Calculated properties

CsSn [#218]
functional: hybrid DFT (HSE06)
calculated Eg: 1.6 eV

ZrP2O7 [P21/c]
functional: DFT (r2SCAN)
E_above_hull: 0.0 meV atom⁻¹
cohesion energy: 6.09 eV/atom
crystal density: 2.93 g/cm^3
experimental value: ZrP2O7 (cubic, Pa-3): density 3.135 g/cm³